Calculated properties

[PBEsol] K2O6SnW in Fm-3m, no. 225 (remark: doubtful): reciprocal of the direction-averaged inverse hole effective mass = 1.400 m0
[Stillinger-Weber (force field)] Cd2Hg2S5Zn in R3m, no. 160: bulk modulus B_0 = 72 GPa
[r2SCAN+rVV10] Pb2S3Tl2 in C2/m, no. 12, biaxially strained by +1% in the (001) plane: average volume per atom = 28.1 Å³ per atom
[r2SCAN] Br6CdPbTl2 in R3, no. 146: average electron effective mass = 0.41 m0